compound & symmetry & method & remark & bulk modulus B$_0$ [GPa] \\
\hline
IrSbSe & P2$_1$/c & PET-MAD-S 1.6 (machine-learned potential) & - & 127 \\
Hg$_2$CdSeTe$_2$ & P3m1 & vdW-DF3-opt2 & - & 41 \\
CoNi$_3$Fe$_2$ & P3m1 & MACE-MPA-0 (machine-learned potential) & - & 178 \\
Rb2ZnHgF6 & Fm-3m & PET-MAD-S 1.6 (machine-learned potential) & - & 69 \\
ZrTaSnTe$_6$ & Cm & rVV10 & - & 29 \\
Sc$_5$CN$_4$ & I4/m & PET-OMAD-S (machine-learned potential) & - & 192 \\
Hg$_4$ZnSeTe$_4$ & Cm & Stillinger-Weber (force field) & - & 46 \\
Cu$_4$Co$_3$IrTe$_8$ & R-3m & SevenNet-l3i5 (machine-learned potential) & - & 69 \\
PbGeSi$_4$N$_8$ & I-4 & PET-OMat-S (machine-learned potential) & - & 203 \\
Sc$_4$ZrZn$_5$ & P4/mmm & PBEsol & - & 89 \\
VNi$_3$AlGa & P4mm & PET-OMat-S (machine-learned potential) & - & 171 \\
Cs$_2$PdHg$_2$Cl$_8$ & C2/m & rVV10 & - & 17 \\
PtNiCuAl & Pmmm & PET-OMat-S (machine-learned potential) & - & 179 \\
In$_3$AlAs$_2$Sb$_2$ & P-4m2 & MACE-MPA-0 (machine-learned potential) & - & 49 \\
NbAlMo$_6$ & P4/mmm & PET-OMat-S (machine-learned potential) & - & 210 \\
Y$_2$Ru$_3$Cu & R-3m & PET-MAD-S 1.6 (machine-learned potential) & - & 135 \\
Al5N3As2 & C2 & PBEsol & - & 129 \\
MgHg$_6$S$_7$ & R3m & PET-OMAD-S (machine-learned potential) & - & 58 \\
In$_3$Sc$_2$P$_5$ & R-3m & MACE-MPA-0 (machine-learned potential) & - & 86 \\
KMn2Cl7 & Cmmm & PBEsol & not the ground state & 10 \\
Ru$_5$Ni$_2$Si$_2$Ge$_2$ & P3m1 & PET-OMat-S (machine-learned potential) & - & 202 \\
In7Sn2 & P-31m & MACE-MPA-0 (machine-learned potential) & - & 32 \\
Au$_4$Li$_4$Ge & I4/mmm & r²SCAN & - & 65 \\
VGaO$_3$ & R3c & MACE-MPA-0 (machine-learned potential) & - & 190 \\